First-principles data

a-InGaZnO4 (cooling rate 270 K/ps), Ga atom (bonded to 4 O; 3.70 Å from the defect) at an O vacancy (charge +2; the missing O was bonded to 1 Ga and 2 Zn; nearest metals Ga at 2.0 Å, Ga at 3.0 Å, Zn at 3.0 Å, Zn at 3.0 Å and Ga at 3.1 Å) | HSE06 on r2SCAN geometries (remark: such values missed their lab check; a learned potential made the glass; includes a lasting rearrangement of the glass) | quadrupole coupling C_Q of ⁷¹Ga -22.6 MHz
α-cristobalite SiO2(101) slab bearing 4.9 single silanols (≡Si-OH) per square nanometer of surface, band of the O-H stretch of OH bonded to Si (2 modes per cell) at the reacting site before the step O-H* + Hf(MeCp)2Me(OMe) → O-Hf(MeCp)2(OMe)* + CH4, in-plane cell area of 1.6 nm² | rev-vdW-DF2 | mean length of the stretching bonds 0.976 Å
Zn substituting for Ti at the (011) twin boundary in C54 TiSi2, 0.88 solute atoms per nm², with a the shortest axis and c the longest | RPBE (remark: not checked against measurements) | segregation energy from the same sort of site in bulk TiSi2 (negative if bound) (most stable site) -0.59 eV
ZrO2 in the tetragonal P42/nmc structure with La replacing 6.25% of the cations, charge-balanced by vacancies on 1.56% of the O sites, in-plane lattice fixed to the polar phase's (111) plane at 0% biaxial strain, most stable orientation of this phase, one Zr30La2O63 special quasirandom structure | r2SCAN+rVV10 | density 6.063 g/cm³ | effective polar phonon frequency 204 cm-1
Zn impurity at the bcc Mo Σ5 (210)[001] symmetric tilt GB, occupying Mo lattice sites, 1.13 solutes per nm² | LAK + Landauer transport (remark: the same calculation in r2SCAN missed its lab check on pure metals' clean boundaries; may not be converged) | specific resistance added to the clean boundary's 0.022 fΩ m² | specific resistance 1.01 fΩ m² | mean electron reflection probability 54.2 % | Landauer conductance per area 0.5348 ×10¹⁵ S/m²
In-Ga-Zn oxide (amorphous, 1:1:2 metal atomic ratio), O atom (bonded to 2 In and 2 Zn; 3.63 Å from the defect) at interstitial H (charge -1; as H on metal; nearest metals Zn at 1.7 Å, Zn at 1.7 Å, Ga at 2.5 Å, Zn at 3.0 Å and Ga at 3.2 Å) | LAK on r2SCAN geometries (remark: such values missed their lab check; a learned potential made the glass; usually not the lowest form at this charge; the sign means little, as η is near 1) | quadrupole coupling C_Q of ¹⁷O -2.98 MHz
Ruddlesden-Popper form of Ca2TiO4, (001) film at -2% biaxial strain, space group Pbca, the ideal Ruddlesden-Popper cell's axes a ≤ b, single domain at 0 K and fixed strain | DFT (LDA) (remark: the same calculation in r2SCAN+rVV10 missed its lab check) | mean static permittivity 44.8 | static permittivity normal to the film 18.6 | static permittivity along a 58.0 | static permittivity along b 58.0 | static permittivity along c 18.6
Cu_2/H:Si(100)-(2×1), each dimer atom singly H-capped, not reacted with the substrate | r2SCAN+rVV10 (remark: this method missed its lab check; an atom lies within the surface) | energy of the heaped or upright form less the flat-lying form 0.26 eV